{"formula": "2H-MoS2", "case": "oxygen–chlorine defect pair (O_S–Cl_S), 2H polytype, at the measured lattice, charge 0, Cs symmetry, atom: the defect's O, with 3 Mo as neighbours", "xc": "DFT (r2SCAN)", "ωE (stiffest axis, all other atoms clamped) [cm^-1]": 493, "second-highest vibrational wavenumber from the single-atom partial Hessian (all other atoms frozen) [cm^-1]": 477, "Einstein-oscillator wavenumber ν̃_E for one atom vibrating along its axis of smallest force constant in an otherwise rigid lattice [cm^-1]": 475}
{"formula": "TaSi2", "sg": "P6222, No. 180", "case": "free-standing [0001] NW (diameter 0.87 nm), 27 atoms per repeat, as Ta9Si18, 300 K, current along the wire", "xc": "RPBE on rescaled r²SCAN geometries", "remark": "not checked against measurements; partly reconstructed from the ideal cut", "ballistic Landauer conductance [G₀]": 1.73, "ballistic Landauer conductance per cross-sectional area G/A [×10¹⁵ S/m²]": 0.221, "per-area ballistic conductance ratio (G/A)/(G/A)_bulk": 0.665, "(σ/τ)/(σ/τ)_bulk at equal constant τ": 0.177, "ratio of majority-spin to total ballistic conductance [%]": 51}
{"formula": "Si dangling bond (backed by three Si) with added SH near the interface of nitrided SiO2 on Si(001)", "case": "1.4 Å into the Si from interface 1", "xc": "DFT (r2SCAN)", "remark": "one site in one model; shallow levels aren't counted; a lower structure may be missing; its depth differs with its charge", "equilibrium charge state for any Fermi level position in the Si gap [e]": 0.00}
{"formula": "amorphous In-Ga-Zn oxide (In:Ga:Zn = 3:1:2)", "case": "O atom (bonded to 3 In; 3.86 Å from the defect) at interstitial H (charge +1; as a hydroxyl; nearest metals In at 2.4 Å, In at 2.4 Å, Ga at 2.4 Å, Zn at 2.6 Å and Zn at 3.2 Å)", "xc": "DFT (r2SCAN)", "remark": "such values missed their lab check; a learned potential made the glass", "electric quadrupole coupling constant C_Q of the O-17 nucleus [MHz]": 4.15, "asymmetry ηQ of the quadrupole coupling tensor": 0.40}
{"formula": "Ga2O3 (amorphous)", "case": "Ga atom (bonded to 5 O; 3.91 Å from the defect) (the lower in shift of 2 such) at an O vacancy holding one H (charge +1; as H on metal; the missing O was bonded to 3 Ga; nearest metals Ga at 1.7 Å, Ga at 1.9 Å, Ga at 2.8 Å, Ga at 2.9 Å and Ga at 3.2 Å)", "xc": "DFT (r2SCAN)", "remark": "not checked against measurements; a learned potential made the glass; without the cell's charged background, about 0.2 eV higher per unit of positive charge; with the core hole its sign may differ", "Ga 1s binding energy shift without final-state effects, relative to the Ga average in the defect-free film [eV]": -0.08, "Ga 1s binding energy shift without final-state effects, relative to the same atom in the absence of the defect [eV]": 0.01}
{"formula": "gaseous Ru(PMe3)", "case": "name: (trimethylphosphine)ruthenium", "xc": "G0W0@ωB97X-D3(BJ)//ωB97X-D3(BJ)", "remark": "not checked against measurements", "EB of occupied level 13 (numbered from the HOMO, degenerate levels grouped) [eV]": 17.5, "EB of occupied level 14 (numbered from the HOMO, degenerate levels grouped) [eV]": 22.2, "EB of occupied level 15 (numbered from the HOMO, degenerate levels grouped) [eV]": 24.0}
{"formula": "HfZrO4", "sg": "Pc, No. 7", "case": "gallium–fluorine defect pair (Ga_Hf–F_O), polar orthorhombic phase, Hf and Zr in alternate (001) planes, charge +1, spin 1/2, on the O site with 2 Hf and 1 Zr at a mean 2.11 Å, about C1 symmetry, nucleus: O with 2 Hf at 2.01 to 2.21 Å and 1 Zr at 2.16 Å, 2.68 Å from the atom with the most spin", "xc": "hybrid DFT (HSE06)", "remark": "a lower, rearranged state exists", "p-projected spin magnetization within the atom's PAW sphere [electrons]": 0.042}
{"formula": "non-crystalline In-Zn oxide of metal composition In:Zn = 1:2", "case": "O atom (bonded to 3 In and 2 Zn; 3.30 Å from the defect) at an O vacancy with one H 2.4 Å away (charge -1; as H on metal; the missing O was bonded to 2 In and 2 Zn; the metals nearest to the vacant site are In at 1.8 Å, Zn at 2.2 Å, In at 2.4 Å, Zn at 2.4 Å and Zn at 3.5 Å)", "xc": "HSE06 on r²SCAN geometries", "remark": "such values missed their lab check; a learned potential made the glass; it may ionize in a larger cell; metals trap two of the electrons, and in HSE06 such forms are almost never as stable as charge +1", "electric quadrupole coupling constant C_Q of the O-17 nucleus [MHz]": 1.28}
{"formula": "Ti5Si3", "sg": "P63/mcm, No. 193", "case": "argon interstitial migration, in the fastest direction, along [001], under 1 bar of Ar, as if the solution stayed dilute and no compound formed", "xc": "r²SCAN + harmonic transition-state theory", "remark": "not checked against measurements; one saddle of the network is mostly a move of host atoms, with an assumed prefactor", "log10 permeability in atoms/(m·s) at 100 °C": -81.5, "log10 permeability in atoms/(m·s) at 400 °C": -38.7, "log10 permeability in atoms/(m·s) at 800 °C": -18.9}
{"formula": "low-cristobalite SiO2(101) (single-silanol coverage: 4.9 nm⁻²)", "case": "band of the Hf-O stretch of O bonded to Ge and Hf (mixed with the Ge-O stretch of O bonded to Ge and Hf; one mode per cell) at the reacting site after the step Ge-O-H* + HfCl4 → Ge-O-HfCl3* + HCl (earlier: GeCl4 binds at O-H and loses Cl as HCl, then H2O replaces the grafted group's Cl with OH, releasing HCl (three times)), 1.6 nm² cell", "xc": "r²SCAN+rVV10", "remark": "such values missed their lab check in r2SCAN+rVV10; the product may have lower forms", "harmonic normal-mode frequency [cm^-1]": 538, "harmonic frequency ω of the deuterated analog (D for H) [cm^-1]": 539}
{"formula": "tetragonal PbTiO3 with W replacing Ti at a head-to-tail 90° (101) domain wall", "case": "charge +2, defect at (0.5, 0.5, 0.5) of the non-polar parent's cell, one defect per 89 Å² of wall", "xc": "r²SCAN+rVV10", "distance from W to its nearest bonded neighbour at the lowest-energy domain-wall site [angstrom]": 1.78, "Bader charge of W at its most stable site at the domain wall [e]": 3.10, "shortest W bond length in the preferred domain [angstrom]": 1.78, "QTAIM (Bader) net charge of W in its favored domain [e]": 3.10}
{"formula": "interstitial La in amorphous HfSiO4", "case": "mean over cells' lowest sites", "xc": "PBEsol on r²SCAN geometries", "remark": "not checked against measurements; a learned potential made the glass; charge or spin leaves the guest in some cells; a charge between them is left out, as it didn't stay on the guest", "transition level ε(3+/+) measured from the VBM [eV]": 2.96}
{"formula": "TiSi", "sg": "Pnma, No. 62", "case": "vacancy-mediated migration of tungsten, on Ti's site, paired with a vacancy of Ti, axes b < c < a", "xc": "DFT (r2SCAN)", "Q_Bader(W), lowest-energy state [e]": 0.19, "magnetic moment of W in the lowest-energy state [μ_B]": 0, "ΔV_rel (ground state) [Å3]": -5.4, "shortest W-Si distance in the lowest-energy state [angstrom]": 2.53, "shortest W-Ti distance in the lowest-energy state [angstrom]": 3.14}
{"formula": "diamond cubic Si", "case": "tellurium–germanium defect pair (Te_Si–Ge_Si), charge +1, spin 1/2, about C3v symmetry", "xc": "hybrid DFT (HSE06)", "remark": "probably depends on the cell's size; sensitive to the k-mesh", "total spin population on the Ge atoms [electrons]": 0.09, "total spin population on the Si atoms [electrons]": 0.89, "total spin population on the Te atoms [electrons]": 0.01}
{"formula": "zircon-type HfSiO4", "case": "vacancy–boron defect pair (V_O–B_Si), charge 0, spin 1/2, about Cs symmetry, nucleus: Si with 4 O at 1.62 to 1.63 Å, 3.6 Å from the atom with the most spin", "xc": "PBEsol on HSE06 geometries", "remark": "the isotropic part lacks core polarization", "isotropic hyperfine interaction with the ²⁹Si nucleus [MHz]": -14.8, "²⁹Si anisotropic hyperfine parameter b (with A∥ = a + 2b) [MHz]": -0.75}
{"formula": "non-crystalline In-Zn oxide of metal composition In:Zn = 2:1", "case": "Zn atom (with a share of the trapped electrons; neighbours O at 2.01, 2.04 and 2.09 Å; nearest metal In at 2.84 Å; 1.75 Å from the defect) at an O vacancy holding one H (charge -1; as H on metal; the missing O was bonded to 2 In and 2 Zn; nearest metals Zn at 1.8 Å, In at 1.8 Å, Zn at 2.3 Å, In at 2.3 Å and Zn at 3.3 Å)", "xc": "LAK on r²SCAN geometries", "remark": "such values missed their lab check; a learned potential made the glass; the structure isn't a minimum in HSE06; it may ionize in a larger cell; metals trap two of the electrons, and in HSE06 such forms are almost never as stable as charge +1", "⁶⁷Zn C_Q [MHz]": 23.5, "asymmetry ηQ of the quadrupole coupling tensor": 0.61}
{"formula": "IrO2", "sg": "P42/mnm, No. 136", "case": "nitrogen trapped by the iridium vacancy, N next to 1 O, host O displaced off the lattice sites, including the vacancy's formation, N taken from N2 gas, removed Ir referred to the pure element", "xc": "DFT (r2SCAN)", "remark": "not checked against measurements", "heat of solution without zero-point correction [eV]": 5.17, "ZPE-corrected solution energy [eV]": 5.24}
{"formula": "OH⁻ attack on Si(SiH3)3-H (a cluster representing silicon) with Si–H cleavage in water", "case": "no further explicit waters, etchant at 1 mol/L, associative path", "xc": "ωB97M-V/SMD//B3LYP-D4", "remark": "this method missed its lab check; with so few waters the barrier may be far off", "Gibbs free energy barrier at 25 °C (largest rise from the reactants or any preceding minimum) [kJ mol⁻¹]": 46.0, "log10 of the Eyring rate constant per bond (s⁻¹) at 25 °C and 1 M etchant": 4.7}
{"formula": "amorphous phase of In-Ga-Zn-O with 1:1:2 cation stoichiometry", "case": "O atom (neighbours Ga at 1.85 Å (which has 4 O), Zn at 1.90 Å (4 O), Ga at 1.93 Å (3 O); 3.07 Å from the defect) at an O vacancy (charge 0; the missing O was bonded to 1 Ga and 2 Zn; nearest metals Zn at 1.6 Å, Ga at 1.6 Å, Zn at 2.1 Å, Zn at 3.3 Å and Ga at 3.3 Å), 1 eV broadening, energy scale calibrated to ZnO's measured peak", "xc": "r²SCAN with half a core hole", "remark": "not checked against measurements; a learned potential made the glass; includes a lasting rearrangement of the glass", "σ_peak (O K-edge absorption, 1st of 3 peaks) [Mb]": 1.14, "cross section at the 2nd of 3 maxima in the O K-edge NEXAFS [Mb]": 1.20, "oxygen K-edge X-ray absorption cross section at peak 3 of 3 [Mb]": 0.41}
{"formula": "2H-AlN", "case": "nitrogen–boron defect pair (N_i–B_Al), charge +2, spin 1/2, about Cs symmetry, nucleus: Al with 4 N at 1.85 to 2.09 Å, 2.98 Å from the atom with the most spin, mean of 2 alike", "xc": "hybrid DFT (HSE06)", "quadrupole coupling constant CQ(²⁷Al) [MHz]": 13.2, "asymmetry of the EFG tensor": 0.26, "Voronoi atomic spin population ρ [electrons]": 0.021, "PAW-sphere s spin population of the atom [electrons]": 0.003, "p-projected spin magnetization within the atom's PAW sphere [electrons]": 0.009, "d-orbital spin population in the atom's PAW sphere [electrons]": 0.003}
{"formula": "a-InGaZnO4 surface, OH coverage 6.9 nm⁻²", "case": "reaction O-H* + O-GaEt2* → (O)2GaEt* + C2H6 (later ligand exchange; following O-H* + GaEt3 → O-GaEt2* + C2H6; the grafted Ga is bonded to two O of the surface), 1.16 nm² cell", "xc": "HSE06-D3(BJ)//r²SCAN+rVV10", "remark": "r2SCAN+rVV10 missed its lab check on barriers; a higher saddle may lie on the way; a lower path may exist; one patch of a glass that a learned potential made", "E_act [eV]": 1.66, "activation energy of the reverse reaction starting from the adsorbed products [eV]": 0.76}
{"formula": "diamond-cubic Ge", "sg": "Fd-3m, No. 227", "case": "rhenium on a lattice site (Re_Ge), in its lowest form at each charge", "xc": "hybrid DFT (HSE06)", "ΔEf (q = 0) at a hydrostatic volume change ΔV/V0 = -1.5% [meV]": 1, "ΔEf (q = 0) at a hydrostatic volume change ΔV/V0 = +1.5% [meV]": 0, "change in defect formation energy at -2% biaxial strain in the (001) plane, most favorable orientation, charge state 0 [meV]": -38, "strain-induced shift in formation energy for the lowest-energy defect orientation, uniaxial stress along [110], -1% strain, q = 0 [meV]": -8, "strain-induced shift in formation energy for the lowest-energy defect orientation, uniaxial stress along [110], +1% strain, q = 0 [meV]": -5}
{"formula": "amorphous In-Ga-Zn oxide (In:Ga:Zn = 2:3:1)", "case": "In atom (bonded to 6 O; 3.66 Å from the defect) at interstitial H (charge -1; as a hydroxyl; nearest metals Ga at 2.5 Å, In at 2.7 Å, In at 2.8 Å, In at 3.0 Å and Ga at 3.0 Å)", "xc": "LAK on r²SCAN geometries", "remark": "such values missed their lab check, which had only other elements; a learned potential made the glass; it may ionize in a larger cell; metals trap two of the electrons, and in HSE06 such forms are almost never as stable as charge +1", "C_Q(¹¹⁵In) [MHz]": -156}
{"formula": "NiAl", "sg": "Pm-3m, No. 221", "case": "in shear on (110) along [1-10], other stresses relaxed", "xc": "DFT (r2SCAN)", "elastic strain energy per atom at a shear strain of 21% [meV per atom]": 54.2, "elastic strain energy per atom at a shear strain of 24.5% [meV per atom]": 71.2, "elastic strain energy per atom at a shear strain of 28% [meV per atom]": 90.2, "elastic strain energy per atom at a shear strain of 31.5% [meV per atom]": 111.9, "elastic strain energy per atom at a shear strain of 35% [meV per atom]": 136.4, "elastic strain energy per atom at a shear strain of 38.5% [meV per atom]": 166.0}